FeWNb6 [#38] by PET-OMat-S (machine-learned potential) (remark: without LO-TO splitting) → highest zone-center phonon 244 cm-1
Sn2CuAuPd4 [#47], (001)-plane biaxial strain: -4.5% by PET-OMat-S (machine-learned potential) → volume 16.1 Å³/atom
BiInCuAu3 [#156] by HSE (remark: doubtful: it includes the strain energy of another functional's geometry) → formation energy -0.02 eV/atom
CuZr [Pm-3m] by GGA-PBEsol → volume 16.8 Å³/atom
Ga3LuC3 [#9] by HSE → calculated smallest direct gap 1.075 eV, hole mass (harmonic mean over directions) 0.896 m_e
Ag3SO4F [#215], (001)-plane biaxial strain: -3.6% by r²SCAN → hole mass (harmonic mean over directions) 1.424 m_e, energy relative to the unstrained cell 5.188 meV/atom, mean in-plane stress, positive in tension -1.837 GPa
2H-AlCuO2 by M06-2X → calculated smallest direct gap 7.565 eV, median energy of the optical transitions 11.95 eV
trirutile VTa2O6 by HSE (remark: not the ground state) → calculated band gap 1.37 eV